- m-zirconium oxide, Hf–C defect pair (Hf(Zr)–C(O)), charge +1, spin 1/2, on the O site with 3 Zr at a mean 2.09 Å, about C1 symmetry, nucleus: Zr with 7 O at 2.07 to 2.25 Å, 3.06 Å from the atom with the most spin: r2SCAN on HSE06 geometries (remark: the isotropic part lacks core polarization; in a test radical the isotropic part was over 25% off the all-electron value) ⁹¹Zr anisotropic hyperfine coupling constant b (A∥ = a + 2b) -1.06 MHz
- ordered Hf0.5Zr0.5O2 (Pc), vacancy–W defect pair (V(Hf)–W(Hf)), polar orthorhombic phase, Hf and Zr in alternate (001) planes, charge -1, spin 1/2, about C1 symmetry, nucleus: Zr with 7 O at 2.01 to 2.28 Å, 2.15 Å from the atom with the most spin: DD-PBE0 on HSE06 geometries (remark: this charge is never the stable one; the isotropic part lacks core polarization) ⁹¹Zr anisotropic hyperfine coupling constant b (A∥ = a + 2b) -1.10 MHz